DFT results

compound & system & method & Bader charge of the Co atom [e] & Q_Bader(ligands, total) [e] & Δz of the Co atom (positive outward) [Å] & shortest bond distance from the Co atom to the surface [Å] & residual coordination number of the Co atom to the surface \\
\hline
CoCl2(10-14) with a single CoCl2 unit added & added Co atom (originally bonded to 4 Cl) carrying 2 py (py = pyridine), surface unit cell of 1.49 nm² & r²SCAN+rVV10 & 1.23 & 0.19 & 1.19 & 2.25 & 2 \\